Within transition-state theory on rev-vdW-DF2//r2SCAN+rVV10, the reaction N-H* + ZrCl4 → N-ZrCl3* + HCl (first ligand exchange) on NH₂- and H-passivated Si(100)-2×1 with one of each per dimer, lined up on opposite sides of the dimer row (slab area 1.18 nm² per cell) (remark: r2SCAN+rVV10 missed its lab check on barriers; a higher saddle may lie on the way; the products lie above the transition state) is found to have a log10 of the number of barrier crossings per second per free site from the gas at 1 Torr and 400 °C of 4.2, a lg(k/s⁻¹) for passage over the barrier from the adsorbed state at 100 °C of -0.4, a lg(k/s⁻¹) for passage over the barrier from the adsorbed state at 200 °C of 2.2, a lg(k/s⁻¹) for passage over the barrier from the adsorbed state at 300 °C of 3.9 and a lg(k/s⁻¹) for passage over the barrier from the adsorbed state at 400 °C of 5.1.
Within transition-state theory on RPBE//r2SCAN+rVV10, the etch step (*O)2SiF2 + HF(g) → (*O)SiF3 + *OH (HF breaking the Si-O back bond; once the site has reacted with 1 HF) on α-cristobalite SiO₂(101) with a single-silanol density of 4.9 × 10^14 cm⁻² (1.63 nm^2 surface supercell) (remark: r2SCAN+rVV10 missed its lab check on barriers; a higher saddle may lie on the way) is found to have a common logarithm of the reaction frequency per free site in s⁻¹ at 25 °C, gas supplied at 1 Torr of -18.8, a common logarithm of the reaction frequency per free site in s⁻¹ at 250 °C, gas supplied at 1 Torr of -10.0, a common logarithm of the reaction frequency per free site in s⁻¹ at 600 °C, gas supplied at 1 Torr of -5.3, a lg(k/s⁻¹) at 25 °C, reactant already adsorbed of -13.7, a lg(k/s⁻¹) at 250 °C, reactant already adsorbed of -2.7 and a lg(k/s⁻¹) at 600 °C, reactant already adsorbed of 3.1.
Within transition-state theory on HSE06-D3(BJ)//r2SCAN+rVV10, the etch step (*Si)2(*SiH)GeH + HF(g) → (*Si)(*SiH)GeHF + *SiH (HF breaking the Ge-Si back bond) on Si₀.₅Ge₀.₅(100)-(2×1) slab with every dimer atom bonded to a single H (initial Ge site coordination: 1 H at 1.54 Å + 3 Si at 2.40/2.41/2.44 Å, A_cell = 1.22 nm²) (remark: r2SCAN+rVV10 missed its lab check on barriers; a lower path may exist; one random arrangement of the alloy) is found to have a common logarithm of the reaction frequency per free site in s⁻¹ at 25 °C, gas supplied at 1 Torr of -25.5, a common logarithm of the reaction frequency per free site in s⁻¹ at 250 °C, gas supplied at 1 Torr of -13.2, a common logarithm of the reaction frequency per free site in s⁻¹ at 600 °C, gas supplied at 1 Torr of -6.5, a lg(k/s⁻¹) at 25 °C, reactant already adsorbed of -19.3 and a lg(k/s⁻¹) at 250 °C, reactant already adsorbed of -5.9.
The reaction Ge-H* + MoO2Cl2 → Ge-Cl* + MoHO2Cl (ligand's swap with surface hydrogen) on Ge(100) (2×1) surface with two H per dimer, one on each dimer atom (periodic surface cell, 1.28 nm²) was studied in transition-state theory on HSE06-D3(BJ)//r2SCAN+rVV10 with a ωB97M-V cluster correction (remark: not checked against measurements; the products lie above the transition state), where its log10 of the number of barrier crossings per second per free site from the gas at 1 Torr, 100 °C equals -4.1, its log10 of the number of barrier crossings per second per free site from the gas at 1 Torr, 200 °C equals -3.1, its log10 of the number of barrier crossings per second per free site from the gas at 1 Torr, 300 °C equals -2.4, its log10 of the number of barrier crossings per second per free site from the gas at 1 Torr, 400 °C equals -1.9, its common logarithm of the rate constant in s⁻¹ for the adsorbed reactant to cross the barrier at 100 °C equals -0.1 and its common logarithm of the rate constant in s⁻¹ for the adsorbed reactant to cross the barrier at 200 °C equals 2.5.